{"compound": "freestanding (111)-oriented monoclinic Hf₀.₅Zr₀.₅O₂ (P21/c) thin film with a thickness of 6 cation layers", "system": "Hf and Zr in alternate planes, bare, 2 La on Hf sites and 1 O vacancy per 49 Å² cell, dopants in the outermost cation layer", "method": "r2SCAN+rVV10", "remark": "not checked against measurements", "mean doping-induced bond-vector change in cation layer 1 from the dopant-side face [Å]": 0.54, "mean doping-induced bond-vector change in cation layer 2 from the dopant-side face [Å]": 0.24, "mean doping-induced bond-vector change in cation layer 3 from the dopant-side face [Å]": 0.06, "mean doping-induced bond-vector change in cation layer 4 from the dopant-side face [Å]": 0.02, "mean doping-induced bond-vector change in cation layer 5 from the dopant-side face [Å]": 0.01, "mean doping-induced bond-vector change in cation layer 6 from the dopant-side face [Å]": 0.00}
{"compound": "polar o-phase (Pca21) ZrO₂ (111) film with 6 layers of metal ions and vacuum on both sides", "system": "P along c, +P face capped with 1 OH⁻ and −P face with 1 H⁺, 2 La substituting Zr plus 1 O vacancy per 46 Å² cell, dopants at the film center", "method": "r2SCAN+rVV10", "remark": "not checked against measurements; the doped film is only metastable", "average change in bond vectors upon doping, cation layer 1 counted from the polarization-positive face [Å]": 0.06, "average change in bond vectors upon doping, cation layer 2 counted from the polarization-positive face [Å]": 0.18, "average change in bond vectors upon doping, cation layer 3 counted from the polarization-positive face [Å]": 0.49, "average change in bond vectors upon doping, cation layer 4 counted from the polarization-positive face [Å]": 0.46, "average change in bond vectors upon doping, cation layer 5 counted from the polarization-positive face [Å]": 0.11, "average change in bond vectors upon doping, cation layer 6 counted from the polarization-positive face [Å]": 0.03}
{"compound": "substrate-free TiO₂ film (tetragonal rutile, P42/mnm) with (110) orientation and 6 layers of cations", "system": "2×1 cell, bare, 2 In and 1 V_O per 38 Å² cell with In substituted for Ti, dopants in the middle layers", "method": "r2SCAN+rVV10", "remark": "not checked against measurements", "mean change on doping in the bond vectors of cation layer 1, counted from the surface, mean of both faces [Å]": 0.03, "mean change on doping in the bond vectors of cation layer 2, counted from the surface, mean of both faces [Å]": 0.06, "mean change on doping in the bond vectors of cation layer 3, counted from the surface, mean of both faces [Å]": 0.36}